DFT results

Calculations on HfZr2S6 (space group P-3m1) (+0.75% shear strain between [1-100] and [11-20]) with PET-MAD-S 1.6+D3(BJ) (machine-learned potential) yield an energy relative to the unstrained cell of 0.210 meV/atom and a shear stress of 0.414 GPa.
Calculations on TiSiO4 (space group Ima2) with MACE-MPA-0 (machine-learned potential) yield a volume of 23.1 Å³/atom.